Simulation summary

When v(Rb)^{×} (6-fold site) in ordered Rb1.5Na0.5RuO4 (P-3m1) (42-atom host supercell, chemical potentials taken from the elemental phases) is calculated with r2SCAN+D3(BJ)-ATM, the energy of formation is 4.02 eV.

We ran LDA on a neutral Zn vacancy in Ni5ZnAl2 (Cmmm) (32-atom cell, from the pure elements) (remark: doubtful: it includes the strain energy of another functional's geometry) and found that its energy of formation is 2.53 eV.

When Si(Ge)^{×} (4-fold site) in GeSiC3 (Cm) (30-atom host supercell, chemical potentials taken from the elemental phases) is calculated with PET-MAD-S 1.6 (machine-learned potential), the energy of formation is -1.20 eV.

When a neutral Sc-on-Rh antisite (14-fold site) in ScRh4Ga3 (R-3m) (32-atom cell, from the pure elements) is calculated with r2SCAN, the energy of formation is 0.96 eV.